crystal & space group & system & functional & remark & result \\
\hline
α-cristobalite SiO$_2$(101) surface with 4.9 single silanol groups per nm² & - & band of the bend of OH bonded to Si (mixed with the Si-O stretch of OH bonded to Si; the 2nd highest in wavenumber of 3 such; one mode per cell) at the reacting site after the step O-H* + SiPh(OMe)3 → O-SiPh(OMe)2* + MeOH, 1.6 nm² cell & r2SCAN+rVV10 & not checked against measurements; the product may have lower forms & infrared intensity (per cell, field normal to the surface) 160 km/mol \\
thermal NiCp2/HCOOH ALD of Ni on Ni(111) & - & doses: 10 Pa for 2 s then 100 Pa for 10 s, with 5 s purges & a mean-field microkinetic model on rev-vdW-DF2 (worse than guessing on published processes) & this model missed its lab check; may miss an oxide, with no Hubbard U; the model has no sink for the precursor's carbon, so any that stays limits growth; no sign that the precursor is stable; rests on which adsorbates are assumed to crowd each other; the precursor may go on decomposing, so the real window may end far lower; the film may be impure & highest temperature of the ALD window (scanned from 50 to 400 °C) 400 °C \\
monoclinic ZrO2 & P21/c & Nb on Zr's site next to interstitial F, charge -1, spin 1/2, about C1 symmetry, nucleus: F with 3 Zr at 2.19 to 2.40 Å and 4 O at 2.29 to 2.45 Å, part of the defect, 3.31 Å from the atom with the most spin & r2SCAN on HSE06 geometries & - & net spin on the atom (in its Voronoi cell) 0.004 electrons \\
Ir(CH$_3$O)$_2$F$_4$ + CH$_3$OH → Ir(CH$_3$O)$_3$F$_3$ + HF (gas-phase protonolysis) & - & - & r2SCAN-D4//ωB97X-D3(BJ) & the same calculation in ωB97M-V missed its lab check on transition metals' reaction enthalpies; strong spin-orbit coupling is left out & reaction enthalpy at 298 K -28.2 kJ/mol \\
zinc-blende BN & - & nickel substituting for boron (NiB), charge 0, spin 3/2, about Td symmetry, nucleus: B with 4 N at 1.56 Å, 3.61 Å from the atom with the most spin, mean of 6 alike & HSE & in a test radical the isotropic part was over 25% off the all-electron value & principal ¹¹B hyperfine value (smallest in size) -0.57 MHz; principal ¹¹B hyperfine value (middle in size) -0.67 MHz; principal ¹¹B hyperfine value (largest in size) 0.82 MHz; core-polarization part of the isotropic ¹¹B hyperfine coupling 0.01 MHz \\
bare TiN(100) & - & reaction WF5* → WF4* + F* (further dissociation; following WF6 → WF5* + F*; the grafted W is bonded to one N of the surface), 1.16 nm² cell & RPBE//r2SCAN+rVV10 & not checked against measurements; its electronic state is in doubt & reaction energy 0.41 eV; reaction energy (to the product, at the best site found) 0.48 eV \\
clean Si(111)-(2×2) adatom–rest-atom surface & - & reacted acetylacetone (enol) (split into C5H7O2 (on Si) and H (on Si)), coverage 0.65 per nm² & r2SCAN on r2SCAN+rVV10 geometries & the real surface's full reconstruction is left out; other products may be lower & shift of the vacuum level by the adsorbate (relative to the adsorbate-free surface) -1.22 eV \\
a Ge vacancy near the interface of SiO2 on Si0.75Ge0.25(001) strained to Si & - & 4.7 Å into the Si0.75Ge0.25 from interface 2, at a site bonded to 1 Ge + 3 Si & TASK & one site in one model; a nearby site is lower; a lower state of another sort isn't counted; the defect moves or rebonds away from this site; not converged with the cell's size; the same calculation in HSE06 missed its lab check & transition level above valence band of Si0.75Ge0.25 (0/-1) 0.03 eV \\
fluorinated rutile GeO$_2$(110) surface with 5.6 terminal and 5.6 bridging F atoms per nm², in which 0.9 O atoms per nm² are then each replaced by 2 F & - & 1.07 nm² cell & r2SCAN+rVV10 & a rebuilt layer, which a real surface needn't reach; from a provisional projection; sensitive to the slab's thickness & mean F-Ge ICOHP (added F bonded to 2 Ge) -4.56 eV; mean F-Ge bond order ICOBI (added F bonded to 2 Ge) 0.37 \\
bare InP(110) & - & O atom (bonded to Ru, and to In of the surface; one of 2 alike) of intact adsorbed RuO4, coverage 0.68 per nm² & HSE06 ΔSCF on r2SCAN+rVV10 geometries & not checked against measurements; partly dissociated, with a bond stretched by over 18%; at best metastable, as a reacted form is lower; less sure, as electrons probably drifted into a level that the hole pulls down & core-level O 1s binding-energy shift (relative to O bonded to Ru in gaseous RuO4) -4.48 eV \\
aqueous-phase Si–H scission by HF$_2$⁻ in the SiH(SiH$_3$)(OH)-H cluster model of Si & - & 3 further explicit waters, etchant at 1 mol/L, associative path & LC-ωPBE-D3(BJ)/SMD//B3LYP-D4 & this method missed its lab check & Gibbs energy barrier at 25 °C (largest rise from the reactants or any minimum reached first) 61.0 kJ/mol; log10 of the Eyring rate per bond in s⁻¹ (25 °C, 1 mol/L of etchant) 2.1 \\
Mo$_3$Al & Pm$\bar{3}$n, #223 & cobalt substituting for molybdenum (CoMo) & RPBE on r2SCAN geometries & not checked against measurements & solution energy (against bulk Co and bulk Mo) 1.00 eV \\